At the ωB97M-V/SMD//B3LYP-D4 level, the aqueous cleavage of the Si-Si bond of SiH2(OH)-Si(GeH3)3 (a cluster model of SiGe) by F⁻ (3 further explicit waters, etchant at 1 mol/L, associative path) (remark: this method missed its lab check) shows an in vacuo electronic energy contribution to the free energy of activation at 25 °C of -113.1 kJ mol⁻¹, a continuum solvation term of the activation Gibbs energy ΔG‡ at 25 °C of 78.2 kJ mol⁻¹, a ZPE contribution to ΔG‡ at 25 °C of 11.4 kJ mol⁻¹, a thermal enthalpy contribution to the Gibbs free energy of activation at 25 °C of -3.0 kJ mol⁻¹ and a −TΔS‡ at 25 °C of 65.1 kJ mol⁻¹. According to r2SCAN+rVV10, rock-salt GaN doped with 4.17 at.% B (cation basis) (stress-free, one quasi-random Ga46B2N48 cell) has an ECN(Ga) of 5.7, an average bond distance of Ga to its bonded neighbors of 2.093 angstrom, an ECN(B) of 3.0, an average bond distance of B to its bonded neighbors of 1.487 angstrom, an ECN(N) of 5.1 and an average bond distance of N to its bonded neighbors of 2.014 angstrom.